Simulation summary

Within HSE06 hybrid DFT, an O vacancy with added N near the interface of monoclinic HfO2(001) on amorphous SiO2 (0.2 Å into the monoclinic HfO2 from interface 1) (remark: one site in one model; a metastable level; includes a wider rearrangement of the stack; this method missed its lab check) is found to have a transition level above valence band of monoclinic HfO2 (+1/0) of 3.02 eV.